Simulation summary

We ran DFT-r2SCAN on Pd2ScSi2 (No. 139) and found that its bulk modulus B0 is 148 GPa. When CsBrF (No. 139) is calculated with r²SCAN+rVV10, the bulk modulus B0 is 23 GPa. We ran DFT-r2SCAN on FeRh4Pt (P4/mmm) and found that its bulk modulus B0 is 253 GPa. When Nd3B2N4 (Immm) is calculated with DFT-r2SCAN, the bulk modulus B0 is 158 GPa.